r2SCAN+SOC run on In3GaP4 (#215), holes finished: highest power factor over relaxation time (with a coefficient of at least 100 microvolt per K, 300 K) = 15 ×10¹⁰ W/(m K² s)
HSE06+SOC run on double perovskite Sr2YSbO6, free carriers (electrons) finished: highest power factor over relaxation time (300 K) = 6.8 ×10¹⁰ W/(m K² s), highest power factor over relaxation time (600 K) = 23 ×10¹⁰ W/(m K² s), highest power factor over relaxation time (900 K) = 42 ×10¹⁰ W/(m K² s)
r2SCAN+SOC run on In2F3 (#12), free carriers (electrons) finished: highest power factor over relaxation time (300 K) = 3.6 ×10¹⁰ W/(m K² s), highest power factor over relaxation time (600 K) = 10 ×10¹⁰ W/(m K² s), highest power factor over relaxation time (900 K) = 19 ×10¹⁰ W/(m K² s)
HSE06+SOC run on Sr6BiAl(BO3)6 (#148), holes finished: highest power factor over relaxation time (300 K) = 8.4 ×10¹⁰ W/(m K² s), highest power factor over relaxation time (600 K) = 8.0 ×10¹⁰ W/(m K² s), highest power factor over relaxation time (900 K) = 6.3 ×10¹⁰ W/(m K² s)